We ran r2SCAN with HSE06's opening on amorphous SiO2/largely crystalline HfO2 with a mixed oxide layer of 75% Ce and 25% Lu (remark: a learned potential made the glass) and found that its theoretical slab gap is 2.723 eV.

We ran r2SCAN with HSE06's opening on amorphous SiO2/largely crystalline HfO2 with an oxide layer of 75% Nb and 25% Al (remark: a learned potential made the glass) and found that its theoretical slab gap is 4.222 eV.

We ran r2SCAN with HSE06's opening on amorphous SiO2/largely crystalline HfO2 with a mixed oxide layer of 50% Lu and 50% Ti (remark: a learned potential made the glass) and found that its theoretical slab gap is 4.304 eV.

We ran r2SCAN with HSE06's opening on amorphous SiO2/largely crystalline HfO2 with an oxide layer of 75% Mg and 25% W (remark: a learned potential made the glass) and found that its theoretical slab gap is 4.112 eV.

We ran r2SCAN with HSE06's opening on amorphous SiO2/largely crystalline HfO2 with a mixed oxide layer of 50% Po and 50% Ta (remark: a learned potential made the glass) and found that its theoretical slab gap is 3.744 eV.

When amorphous SiO2/largely crystalline HfO2 with a mixed oxide layer of 75% Sm and 25% Ti is calculated with r2SCAN with HSE06's opening (remark: a learned potential made the glass; 4f levels left out), the theoretical slab gap is 4.574 eV.

When amorphous SiO2/largely crystalline HfO2 with a mixed oxide layer of 75% Ta and 25% Sc is calculated with r2SCAN with HSE06's opening (remark: a learned potential made the glass), the theoretical slab gap is 4.776 eV.

We ran r2SCAN with HSE06's opening on amorphous SiO2/largely crystalline HfO2 with a mixed oxide layer of 75% Lu and 25% Ba (remark: a learned potential made the glass) and found that its theoretical slab gap is 4.960 eV.

We ran r2SCAN with HSE06's opening on amorphous SiO2/largely crystalline HfO2 with a mixed oxide layer of 50% Ag and 50% Dy (remark: a learned potential made the glass; 4f levels left out) and found that its theoretical slab gap is 3.752 eV.

When amorphous SiO2/largely crystalline HfO2 with an oxide layer of 50% Lu and 50% Sr is calculated with r2SCAN with HSE06's opening (remark: a learned potential made the glass), the theoretical slab gap is 4.870 eV.

When amorphous SiO2/largely crystalline HfO2 with a mixed oxide layer of 75% La and 25% Nb is calculated with r2SCAN with HSE06's opening (remark: a learned potential made the glass), the theoretical slab gap is 4.701 eV.

When amorphous SiO2/largely crystalline HfO2 with a mixed oxide layer of 75% Al and 25% Hg is calculated with r2SCAN with HSE06's opening (remark: a learned potential made the glass), the theoretical slab gap is 3.645 eV.